crystal	space group	theory	result
Ho3Pd2Ga9	Immm, No. 71	r2SCAN meta-GGA	plasma frequency 2.80 eV; rms Fermi velocity 5.65 ×10⁵ m/s; resistivity times mean free path 39.0 ×10⁻¹⁶ Ω m²; lowest plasma frequency 2.55 eV; highest plasma frequency 3.11 eV; resistivity times mean free path along best axis 32.4 ×10⁻¹⁶ Ω m²
Hf4RuZn3	P4/mmm, No. 123	r2SCAN meta-GGA	plasma frequency 2.22 eV; rms Fermi velocity 3.59 ×10⁵ m/s; resistivity times mean free path 37.4 ×10⁻¹⁶ Ω m²; lowest plasma frequency 2.20 eV; highest plasma frequency 2.23 eV; resistivity times mean free path along best axis 36.0 ×10⁻¹⁶ Ω m²
Sr2CoPtN	P4/mmm, No. 123	r2SCAN meta-GGA	plasma frequency 0.62 eV; rms Fermi velocity 3.69 ×10⁵ m/s; resistivity times mean free path 611 ×10⁻¹⁶ Ω m²; lowest plasma frequency 0.29 eV; highest plasma frequency 1.00 eV; resistivity times mean free path along best axis 264 ×10⁻¹⁶ Ω m²
SrMo6S8	R-3	r2SCAN meta-GGA	plasma frequency 0.95 eV; rms Fermi velocity 1.43 ×10⁵ m/s; resistivity times mean free path 87.6 ×10⁻¹⁶ Ω m²; lowest plasma frequency 0.89 eV; highest plasma frequency 1.06 eV; resistivity times mean free path along best axis 75.3 ×10⁻¹⁶ Ω m²
La3Ga2Ge3	I4cm, No. 108	r2SCAN meta-GGA	plasma frequency 2.00 eV; rms Fermi velocity 2.69 ×10⁵ m/s; resistivity times mean free path 36.5 ×10⁻¹⁶ Ω m²; lowest plasma frequency 1.83 eV; highest plasma frequency 2.30 eV; resistivity times mean free path along best axis 28.8 ×10⁻¹⁶ Ω m²
CaC18	P-62m, No. 189	r2SCAN+rVV10	plasma frequency 4.38 eV; rms Fermi velocity 7.29 ×10⁵ m/s; resistivity times mean free path 19.1 ×10⁻¹⁶ Ω m²; lowest plasma frequency 0.27 eV; highest plasma frequency 5.36 eV; resistivity times mean free path along best axis 12.8 ×10⁻¹⁶ Ω m²
Ba8AuZn2	C2/m, No. 12	r2SCAN meta-GGA	plasma frequency 1.46 eV; rms Fermi velocity 2.23 ×10⁵ m/s; resistivity times mean free path 55.9 ×10⁻¹⁶ Ω m²; lowest plasma frequency 1.19 eV; highest plasma frequency 1.73 eV; resistivity times mean free path along best axis 42.9 ×10⁻¹⁶ Ω m²
Ti3NbC	C2/m, No. 12	r2SCAN meta-GGA	plasma frequency 2.58 eV; rms Fermi velocity 2.18 ×10⁵ m/s; resistivity times mean free path 17.3 ×10⁻¹⁶ Ω m²; lowest plasma frequency 2.37 eV; highest plasma frequency 2.68 eV; resistivity times mean free path along best axis 15.8 ×10⁻¹⁶ Ω m²
Y2HfPt9	P4/mmm, No. 123	r2SCAN meta-GGA	plasma frequency 4.01 eV; rms Fermi velocity 4.42 ×10⁵ m/s; resistivity times mean free path 16.0 ×10⁻¹⁶ Ω m²; lowest plasma frequency 3.88 eV; highest plasma frequency 4.07 eV; resistivity times mean free path along best axis 15.0 ×10⁻¹⁶ Ω m²
BaCo2SbF8	P-1	r2SCAN+U	plasma frequency 0.49 eV; rms Fermi velocity 0.42 ×10⁵ m/s; resistivity times mean free path 91.3 ×10⁻¹⁶ Ω m²; lowest plasma frequency 0.12 eV; highest plasma frequency 0.75 eV; resistivity times mean free path along best axis 40.1 ×10⁻¹⁶ Ω m²
LaAu4Sn12	Im-3, No. 204	r2SCAN meta-GGA	plasma frequency 2.74 eV; rms Fermi velocity 5.11 ×10⁵ m/s; resistivity times mean free path 37.0 ×10⁻¹⁶ Ω m²
Mg2VPt9	P4/mmm, No. 123	r2SCAN meta-GGA	plasma frequency 3.90 eV; rms Fermi velocity 3.16 ×10⁵ m/s; resistivity times mean free path 11.4 ×10⁻¹⁶ Ω m²; lowest plasma frequency 2.98 eV; highest plasma frequency 4.28 eV; resistivity times mean free path along best axis 9.55 ×10⁻¹⁶ Ω m²
Ca6Ag5Au	Cmmm, No. 65	r2SCAN meta-GGA	plasma frequency 5.77 eV; rms Fermi velocity 6.46 ×10⁵ m/s; resistivity times mean free path 10.5 ×10⁻¹⁶ Ω m²; lowest plasma frequency 5.73 eV; highest plasma frequency 5.81 eV; resistivity times mean free path along best axis 10.4 ×10⁻¹⁶ Ω m²
La3Zn2As6	C2/m, No. 12	r2SCAN meta-GGA	plasma frequency 4.16 eV; rms Fermi velocity 12.1 ×10⁵ m/s; resistivity times mean free path 35.5 ×10⁻¹⁶ Ω m²; lowest plasma frequency 0.47 eV; highest plasma frequency 5.11 eV; resistivity times mean free path along best axis 23.5 ×10⁻¹⁶ Ω m²
ZrFe	Pm-3m, No. 221	r2SCAN meta-GGA	plasma frequency 3.87 eV; rms Fermi velocity 4.48 ×10⁵ m/s; resistivity times mean free path 16.3 ×10⁻¹⁶ Ω m²
TiCr2Si6	C222, No. 21	r2SCAN meta-GGA	plasma frequency 2.46 eV; rms Fermi velocity 3.44 ×10⁵ m/s; resistivity times mean free path 34.0 ×10⁻¹⁶ Ω m²; lowest plasma frequency 2.25 eV; highest plasma frequency 2.75 eV; resistivity times mean free path along best axis 30.9 ×10⁻¹⁶ Ω m²